Calculated properties

We ran DFT-HSE06 on near-interface oxygen vacancy in a-Al$_2$O$_3$/a-SiO$_2$ (a-Al$_2$O$_3$ side, 2.1 Å from interface 2, site with 3 Al nearest neighbors) (remark: one site in one model; a metastable level; includes a wider rearrangement of the stack; this method missed its lab check) and found that its (+1/0) charge transition level above the a-Al$_2$O$_3$ VBM is 2.49 eV, its energy from the +1/0 transition level up to the amorphous Al$_2$O$_3$ CBM is 2.95 eV, its (+1/0) charge transition level above the a-SiO$_2$ VBM is 2.97 eV and its energy from the +1/0 transition level up to the amorphous SiO$_2$ CBM is 4.50 eV.